First-principles data

SiGe (P3m1), neutral Ge vacancy (site 1 of 3), under +1.5% of biaxial strain in the (0001) plane ({111} on the underlying cubic axes), 24-atom cell; PBE; net spin magnetic moment per cell: 0.001 μ_B; largest local spin magnetic moment μ_spin: 0.000 μ_B
Ge4SeS3, isolated sheet; HSE06 (remark: doubtful: it includes the strain energy of another functional's geometry); mixing enthalpy ΔH_mix with respect to GeSe and GeS in the same 2D structure: 1.176 meV per atom
PtNiSi2 (#26); LDA; DOS within ~0.2 eV of EF: 0.237 states/eV per atom
anatase-type ZrO2; PBEsol; unit cell dimension a: 4.001 Å; unit-cell edge length c: 10.66 Å
ilmenite-type NaNbO3 (#148), (10-11)-oriented surface, 17.9 Å slab; r2SCAN; ionisation energy: 6.84 eV
MgNb2O5 (#63), (001)-oriented surface, 9.8 Å slab; PBEsol; surface energy per unit area: 0.66 J/m²
TlInPb2I6 (#38); PBE; average electron effective mass: 0.37 m_0
Ta2WS6, isolated sheet; PET-MAD-S 1.6 (machine-learned potential); heat of formation: -1.12 eV per atom
HfTiGeSiO8 (#6); revPBE (remark: doubtful: it includes the strain energy of another functional's geometry); heat of formation: -2.49 eV per atom
WMoO6 (Pm); PBE (remark: doubtful: it includes the strain energy of another functional's geometry); heat of formation: -1.99 eV per atom
tetragonal rutile SnO2, (110)-oriented surface, 6.7 Å slab; PET-OMAD-S+D3(BJ) (machine-learned potential); surface energy per unit area: 1.37 J/m²
cubic SrF2, In on the Sr site (In_{Sr}), sublattice concentration 1/8; SCAN; net spin magnetic moment per cell: 1 μ_B; largest local spin magnetic moment μ_spin: 0.487 μ_B
Bi2Sb2TeS5 (Cm); PBE+D3; hole conductivity effective mass (directional harmonic mean): 0.402 m_0
CoNiAl2 (#139); PBE; net magnetization: 0.17 Bohr magnetons per atom
wurtzite GaP (#186), (10-10)-oriented surface, 10.1 Å slab; r2SCAN; ionisation energy: 5.53 eV; vs measured: GaP (F-43m): ionisation energy 5.86 eV
BiInAsSb (#160), neutral As-on-In antisite (As_{In}), 28 atoms per supercell; PBE; DOS within ~0.4 eV of EF: 0.515 states/eV per atom
InGaSeTe (#160), I on the Te site (I_{Te}), sublattice concentration 1/7; r2SCAN+D3(BJ)-ATM+SOC (remark: doubtful: it includes the strain energy of another functional's geometry); energy of substitution: 1.07 eV
CsCl-type RuSi (#221), neutral B interstitial (B_{i}), 32-atom cell, Ru-rich growth conditions; PET-OMAD-S (machine-learned potential); E_form: 2.91 eV
C40 NbSi2 (#180), (0001)-oriented surface, 10.9 Å slab; PBE; WF: 4.04 eV; vs measured: NbSi2 (P6222): work function 4.19 eV (298 K)
RbKS3 (#36), (100)-oriented surface, 7.4 Å slab; SCAN; ionisation energy: 4.74 eV
cubic CaF2, (111)-oriented surface, 9.2 Å slab; LDA; electron affinity (EA): 1.54 eV
MnCu5 (#10); PBEsol; calculated Eg: 0.00 eV
CuAl2-type Zr2Fe, (101)-oriented surface, 4.2 Å slab; r2SCAN; WF: 3.64 eV
NbPS (Immm), (001) surface, 18.0 Å film; r2SCAN; DOS within ~0.2 eV of EF: 0.362 states/eV per atom
MoS2, neutral Mo-on-S antisite in a sheet, 36-atom cell; PBEsol; net spin magnetic moment per cell: 2 μ_B; largest local spin magnetic moment μ_spin: 1.723 μ_B
Al3BN4, isolated sheet; MACE-MPA-0 (machine-learned potential); heat of formation: -0.85 eV per atom
Zr4Ni3PdSn4 (#215); PBE; mass density: 7.765 g/cm3; mean nearest-neighbor separation: 2.679 Å; unit cell dimension a: 6.214 Å; average nearest-neighbor distance around Ni (CN = 8): 2.676 Å; average nearest-neighbor distance around Pd (CN = 8): 2.736 Å
beta-AgI, Se on the I site (Se_{I}), sublattice concentration 1/18; PET-OMat-S+D3(BJ) (machine-learned potential); energy of substitution: 1.13 eV
stishovite (SiO2), (100)-oriented surface, 14.8 Å slab; PBE; electron affinity (EA): 3.97 eV; vs measured: SiO2 (amorphous): electron affinity 0.9 eV (298 K)
CdZnSSe (#156), Te on the S site (Te_{S}), sublattice concentration 1/9; PET-MAD-S 1.6 (machine-learned potential); energy of substitution: 0.53 eV
TiAu2 (#139), (100)-oriented surface, 8.5 Å slab; PBE; net magnetization: 0.18 Bohr magnetons per atom
ZnSiN2 (#160), (11-20)-oriented surface, 4.6 Å slab; HSE06@PBE; calculated Eg: 2.29 eV